Simulation summary

NbWSe2Te2 (P-6m2), Sb-on-W substitution (SbW), on 1 of 4 sublattice sites | PBE+D3(BJ) | electronic DOS in a window of about ±0.4 eV centered on the Fermi energy: 0.623 states/eV per atom
Co3Ni2Cu3Al8 (Pmm2) | SCAN | electronic DOS in a window of about ±0.4 eV centered on the Fermi energy: 0.315 states/eV per atom | near-EF spin polarization: 1.08 % | maximum local spin moment: 0.791 μB
Cd5Sn (R32), neutral Cd vacancy (next to 9 Cd and 3 Sn), 24-atom cell | LDA (remark: doubtful) | electronic DOS in a window of about ±0.4 eV centered on the Fermi energy: 0.360 states/eV per atom
Pt3PdSi4 (Pm), As-on-Si substitution (AsSi) (site 1 of 4), 12.5% As doping | PBE | electronic DOS in a window of about ±0.4 eV centered on the Fermi energy: 0.308 states/eV per atom
GdErV2O8 (I-4m2) | r2SCAN | electronic DOS in a window of about ±0.4 eV centered on the Fermi energy: 0.235 states/eV per atom | near-EF spin polarization: -100 % | maximum local spin moment: 6.881 μB
Si4CGe3 (P1), B-on-C substitution (BC), on 1 of 4 sublattice sites | PBE | electronic DOS in a window of about ±0.4 eV centered on the Fermi energy: 0.101 states/eV per atom
CsTiF3 (Pm-3m) | vdW-DF-cx (remark: doubtful) | electronic DOS in a window of about ±0.4 eV centered on the Fermi energy: 0.543 states/eV per atom | near-EF spin polarization: 99.99 %
Si7C (R3) | GFN1-xTB (tight binding) | electronic DOS in a window of about ±0.4 eV centered on the Fermi energy: 0.218 states/eV per atom | enthalpy of mixing ΔH_mix with respect to pure Ia-3 silicon and Ia-3 carbon: 57.73 meV atom⁻¹
La4Sn2Pb (I-42d) | SCAN | electronic DOS in a window of about ±0.4 eV centered on the Fermi energy: 0.545 states/eV per atom
TiIrO4 (Cmmm), In-on-Ir substitution (InIr), on 1 of 4 sublattice sites | PBE | electronic DOS in a window of about ±0.4 eV centered on the Fermi energy: 0.381 states/eV per atom
δ-MoN (P63mc), F substituting for N (site 2 of 2), 1 in 16 | LDA | electronic DOS in a window of about ±0.4 eV centered on the Fermi energy: 0.412 states/eV per atom
HfZrTiN3 (Imm2) | r²SCAN+SOC | electronic DOS in a window of about ±0.4 eV centered on the Fermi energy: 0.382 states/eV per atom
TaMoAs4 (P1) | LDA | electronic DOS in a window of about ±0.4 eV centered on the Fermi energy: 0.408 states/eV per atom
PdSe (P4_2/m), Sb-on-Pd substitution (SbPd) (site 3 of 3), on 1 of 16 sublattice sites | PBE | electronic DOS in a window of about ±0.4 eV centered on the Fermi energy: 0.247 states/eV per atom
Ti3MoSi4 (Pmmm), at a (010) biaxial strain of -1.5%, indices referred to the ordered structure's axes | PBEsol | electronic DOS in a window of about ±0.4 eV centered on the Fermi energy: 0.607 states/eV per atom
Mo6C5 (C2/m), B-on-C substitution (BC) (site 2 of 3), on 1 of 15 sublattice sites | r²SCAN+SOC | electronic DOS in a window of about ±0.4 eV centered on the Fermi energy: 0.551 states/eV per atom